{"formula": "CdI2-type SiS2", "sg": "P-3m1", "case": "at 4 GPa", "xc": "HSE06+D3", "theoretical lowest direct bandgap [eV]": 2.903, "harmonic mean of the directional hole effective masses [mₑ]": 0.524}
{"formula": "hexagonal Nb3ReS8", "sg": "No. 187", "xc": "MACE-MPA-0 (machine-learned potential)", "remark": "doubtful: it includes the strain energy of another functional's geometry", "ΔHf [eV atom⁻¹]": -0.83}
{"formula": "tetragonal MnNiGa4", "sg": "No. 123", "xc": "LDA", "theoretical band gap [eV]": 0.00}
{"formula": "monoclinic SbAlO3", "sg": "No. 8", "xc": "HSE06", "V/N [Å^3/atom]": 12.0}
{"formula": "tetragonal Ba3CaTe4", "sg": "No. 123", "xc": "r2SCAN", "ΔHf [eV atom⁻¹]": -2.02}
{"formula": "tetragonal Mg2SnSiN4", "sg": "No. 121", "case": "ε_[001] = -0.5%, uniaxial", "xc": "r2SCAN", "strong-absorption edge at α = 10 × 10⁴ cm⁻¹ [eV]": 3.861, "R(589 nm) [%]": 16.27, "refractive index at a wavelength of 589 nm": 2.353, "optical extinction coefficient at a wavelength of 589 nm": 0.000, "refractive index at a wavelength of 193 nm": 2.312, "optical extinction coefficient at a wavelength of 193 nm": 1.044}
{"formula": "CoCrS2Br2", "case": "sheet, uniaxial Δa/a0 = +2%, with a the shortest lattice vector", "xc": "LDA", "magnetization M [μ_B/atom]": 0.50}
{"formula": "tetragonal Sc5RuAg4", "sg": "No. 123", "xc": "r2SCAN", "mean density of states in a window of roughly ±0.2 eV centred on EF [states/eV per atom]": 0.698, "G_Hill [GPa]": 39.31, "E_VRH [GPa]": 104.1, "single-crystal elastic constant C11 [GPa]": 154.5, "single-crystal elastic constant C12 [GPa]": 68.81, "single-crystal elastic constant C13 [GPa]": 78.73}
{"formula": "Ti2CoGe2", "sg": "C2/m", "case": "at 15 GPa", "xc": "r2SCAN", "lattice parameter along the a axis [Å]": 9.149, "b [Å]": 3.701, "unit-cell edge length c [Å]": 8.915, "ρ [g cm⁻³]": 7.344, "average nearest-neighbour interatomic distance [Å]": 2.362, "average distance from the Ti site to the atoms in its nearest-neighbour shell [Å]": 2.768}
{"formula": "Cd4SeTeS2", "sg": "Amm2", "case": "-1.6% biaxial strain in the (100) plane", "xc": "r2SCAN", "maximum first-shell bond length around selenium [Å]": 2.670, "relative change in the (100) interplanar spacing [%]": 1.625}
{"formula": "trigonal NaGaW2O8", "sg": "No. 164", "xc": "MS0", "average electron effective mass [mₑ]": 2.34}
{"formula": "monoclinic Y4Ni4Ga", "sg": "No. 12", "xc": "r2SCAN", "V/N [Å^3/atom]": 19.2}
{"formula": "rhombohedral LiNiC2O6", "sg": "No. 148", "xc": "HSE06", "remark": "doubtful: it includes the strain energy of another functional's geometry", "ΔHf [eV atom⁻¹]": -1.43}
{"formula": "cubic MnIrCoSn", "sg": "No. 216", "xc": "PET-OMat-S (machine-learned potential)", "V/N [Å^3/atom]": 14.9}
{"formula": "chalcopyrite ZnSnSb2", "case": "ε_[100] = +3%, uniaxial", "xc": "r2SCAN+SOC", "elastic strain energy [meV per atom]": 4.247, "σ (uniaxial, tension positive) [GPa]": 1.486}
{"formula": "tetragonal ZnGeAs2", "sg": "No. 115", "xc": "vdW-DF", "theoretical band gap [eV]": 0.00, "experimental value": "ZnGeAs2 (chalcopyrite, I-42d): band gap = 1.15 eV (300 K)"}
{"formula": "Y3InS6", "sg": "Cmc21", "case": "-0.75% uniaxial strain along [100]", "xc": "HSE06", "V/N [Å^3/atom]": 23.4}
{"formula": "Hf2Co2Au", "sg": "P4/mbm", "xc": "PET-OMat-S (machine-learned potential)", "single-crystal elastic constant C44 [GPa]": 68.58, "polycrystalline Poisson's ratio ν (Hill average)": 0.352, "longitudinal sound speed in the polycrystalline material [km/s]": 4.034, "transverse elastic wave velocity in the polycrystal [km/s]": 1.927, "θD from elastic constants [K]": 256.5}
{"formula": "monoclinic Y3Co2Sn3", "sg": "No. 12", "xc": "r2SCAN", "V/N [Å^3/atom]": 22.3}
{"formula": "rhombohedral Pt3NiS8", "sg": "No. 166", "xc": "r2SCAN+D3(BJ)", "V/N [Å^3/atom]": 19.1}
{"formula": "orthorhombic ScWB2", "sg": "No. 38", "xc": "v2-sregTM", "mean density of states in a window of roughly ±0.2 eV centred on EF [states/eV per atom]": 0.337}
{"formula": "rhombohedral Ga5N4Sb", "sg": "No. 160", "xc": "LDA", "remark": "doubtful: it includes the strain energy of another functional's geometry", "ΔHf [eV atom⁻¹]": -0.65}
{"formula": "rhombohedral CoPd3", "sg": "No. 166", "case": "under 15 GPa", "xc": "PBEsol+DMFT", "largest persistent d-electron local moment in the paramagnet [μ_B]": 1.719, "largest instantaneous d-shell magnetic moment [μ_B]": 1.990, "m*/m_band": 2.984}
{"formula": "Mo3Pt5", "sg": "Pmm2", "case": "+1.2% uniaxial strain along [100]", "xc": "r2SCAN", "theoretical band gap [eV]": 0.00}